Simulation summary

| compound | space group | case | functional | remark | result |
|---|---|---|---|---|---|
| Rh | No. 225 | N-O interstitial pair, 108-atom host supercell, solutes separated by 4.14 Å, no host atom adjacent to both, 6 rhodium atoms around N and 4 around O | RPBE on rescaled r²SCAN geometries | not checked against measurements | pair binding energy (positive when binding is favorable) 0.041 eV |
| loss of one H atom from adsorbed C2H4 to the surface, forming CH2CH* and H*, on Si-terminated NbSi2(10-12) | - | - | RPBE//rev-vdW-DF2 | - | forward barrier Ea,fwd, referenced to the adsorbed reactant 0.91 eV; transition-state energy relative to the gas-phase reactant 0.43 eV |
| diamond cubic Si | No. 227 | complex formed by a Pt substitutional and an As substitutional, charge 0, spin 1/2, about Cs symmetry, nucleus: Pt with 3 Si at 2.31 to 2.33 Å and 1 As at 2.43 Å, part of the defect and with the most spin | r²SCAN on HSE06 geometries | transition-metal guests' couplings missed their lab check; much of the isotropic part may be the PAW potential's error; the orbital term is left out, and may be large; in a test radical the isotropic part was over 25% off the all-electron value | isotropic hfcc for ¹⁹⁵Pt -385 MHz |
| a-Zn2SiO4 | - | reaction Si-O + HF → Si-F + H-O of one molecule with one Si-O bond, at one 1.64 Å bond chosen for a low-energy saddle point, where the Si under attack has 4 O neighbours and the leaving O has 1 Si and 2 Zn, its other bonds lying at 108° and 125° to this one | transition-state theory on r²SCAN+rVV10 | not checked against measurements; a learned potential made the glass; other bonds change too; the search is unsure in glasses with a metal; rough, as the saddle's unstable mode wasn't resolved; includes a lasting rearrangement of the glass; a higher saddle may lie on the way; no tunnelling or back reaction | common logarithm of the rate per bond in s⁻¹ at sorption equilibrium with 1 bar of gas at 400 °C 7.7; common logarithm of the rate per bond in s⁻¹ at sorption equilibrium with 1 bar of gas at 900 °C 6.8 |
| Ni3Sn | Pmmn | r2SCAN structure, axes a < c < b | r²SCAN with spin–orbit coupling | - | resistivity–mean free path product for transport along a, constant-λ approximation 8.92 ×10⁻¹⁶ Ω m²; ρλ along the b axis at constant λ 13.1 ×10⁻¹⁶ Ω m²; ρλ along the c axis at constant λ 9.63 ×10⁻¹⁶ Ω m²; ρλ product (constant mean free path, from the direction-averaged conductivity) 10.3 ×10⁻¹⁶ Ω m² |
| clean RuAl(110) | - | surface Ru atom (bonded to 6 Al and 4 Ru, and to N and Sn of the adsorbate; 0.2 Å above the adsorbate-free surface's top heavy atom; one of 2 alike) beside intact adsorbed Sn(NMe2)4, at a coverage of 1.00/nm² | RPBE ΔSCF on r²SCAN+rVV10 geometries | its lab check passed, but had no case like this; partly dissociated, with a bond stretched by over 18%; its calibration, in a metal, may not carry over; at best metastable, as a reacted form is lower | binding energy Eb of the ruthenium 3d5/2 level with respect to the Fermi energy after calibration to one experimental line 279.12 eV |
| the 180° domain wall on (11-20) in R3c LiTaO3 | - | the Y wall | HSE06 on r²SCAN+rVV10 geometries | not checked against measurements | calculated VBM–CBM gap (of a single domain, on the supercell's k-mesh) 5.5 eV; calculated VBM–CBM gap (with the walls, on the supercell's k-mesh) 5.1 eV; valence-band edge shift with respect to the single domain 0.06 eV; Ec − Ec(single domain) -0.29 eV |
| amorphous In-Ga-Zn oxide (In:Ga:Zn = 2:2:1) | - | Ga atom (bonded to 4 O at 1.84 to 1.89 Å) (the lower in coupling of 2 such), defect-free, quenched sample 4 | HSE06 on r²SCAN geometries | such values missed their lab check; a learned potential made the glass; the sign means little, as η is near 1 | ⁷¹Ga NMR quadrupolar coupling parameter C_Q -17.9 MHz |
| quartz-type GeO2 | - | F at the O position, minimum-energy configuration at every charge state | HSE | not checked against measurements | charge-state +1 relaxation volume, Fermi level pinned to the valence band edge -1.6 Å3; relaxation volume (charge state +1, electron reservoir at the CBM) 7.4 Å3; biaxial strain coefficient of the formation energy ((001) plane, tensile strain positive) in charge state +1, Fermi energy at the valence-band maximum 17 meV/%; minimum ∂E_form/∂ε over orientations, uniaxial tension along [100] with lateral relaxation, charge state +1, Fermi level at Ev -2 meV/%; formation energy change per unit tensile strain under [100] uniaxial stress, highest value over orientations, q = +1, EF at the valence band maximum 12 meV/% |
| the gas-phase ligand exchange ZnCl2 + BH3 → ZnHCl + BH2Cl | - | - | collision-limit rate theory on ωB97M-V//ωB97X-D3(BJ) | not checked against measurements; no saddle was found, and the real rate may be far lower | upper limit to log₁₀ k at 100 °C (high-pressure limit, k in cm³ molecule⁻¹ s⁻¹) -9.9; upper limit to log₁₀ k at 200 °C (high-pressure limit, k in cm³ molecule⁻¹ s⁻¹) -9.6; upper limit to log₁₀ k at 300 °C (high-pressure limit, k in cm³ molecule⁻¹ s⁻¹) -9.5; upper limit to log₁₀ k at 400 °C (high-pressure limit, k in cm³ molecule⁻¹ s⁻¹) -9.4 |
| clean GaN(0001) with N adatoms, strained by +3.0% in its plane | - | reaction 2 N (adatoms) → N2(g) (desorption of a group V dimer) at two adatoms in neighbouring hollows (bare N and bare N), not counting the cost of moving one adatom there from the 2×2 pattern, 1.11 nm² cell | rev-vdW-DF2//r²SCAN+rVV10 | not checked against measurements; the surface rearranged as it relaxed | reaction energy to the separated products -0.61 eV |
| amorphous In-Ga oxide (In:Ga = 3:1) | - | In atom (neighbours O at 2.09, 2.15, 2.17, 2.24 and 2.39 Å; H at 1.82 Å; nearest metal In at 3.20 Å; 1.82 Å from the defect) at interstitial H (charge -1; as H on metal; nearest metals In at 1.8 Å, In at 1.9 Å, Ga at 2.8 Å, Ga at 3.0 Å and Ga at 3.7 Å) | r²SCAN | not checked against measurements; a learned potential made the glass; usually not the lowest form at this charge; without the cell's charged background, about 0.2 eV higher per unit of positive charge; with the core hole its sign may differ | initial-state In 1s core-level binding energy shift relative to the In average in the defect-free film -0.26 eV; initial-state contribution to the In 1s binding energy shift, referenced to the same atom with no defect present -0.44 eV |
| the reaction COH* → CO* + H* on Al/Ir-terminated IrAl(110) | - | - | harmonic transition-state theory on r²SCAN+rVV10//rev-vdW-DF2 | the same calculation in rev-vdW-DF2 missed its lab check on barriers; the saddle is mainly another motion than the bond's breaking | log10(k1/s⁻¹), forward step, T = 200 °C 5.0; log10(k1/s⁻¹), forward step, T = 300 °C 6.5; log10(k1/s⁻¹), forward step, T = 400 °C 7.5; log10 of the reverse rate coefficient in s⁻¹ per surface site at 300 °C, for unit coverages of the reacting species -9.5 |
| EtSH adsorbed on bare β-Mo2N(001) | - | adsorbed as the whole molecule, 0.69 per square nanometre | rev-vdW-DF2 | the surface is metastable, as it has a lower form; at best metastable, as a reacted form is lower in r2SCAN+rVV10 | d_min(S_ads-Mo_surf) 2.52 angstrom |
| gas-phase reaction MoI4 → MoI3 + I | - | - | CCSD(T)//PBE0-D3(BJ) | - | bond dissociation enthalpy (BDE) at 298 K 218.2 kJ mol⁻¹ |
| the reaction NH3* → NH2* + H* on Ru(0001) precovered with 1.3 (EtCp) per nm² | - | 1.59 nm² cell | optB88-vdW//rev-vdW-DF2 | the same calculation in rev-vdW-DF2 missed its lab check on clean surfaces' barriers | forward barrier Ea,fwd, referenced to the adsorbed reactant 1.26 eV; Ea,rev (from separately adsorbed products) 1.41 eV |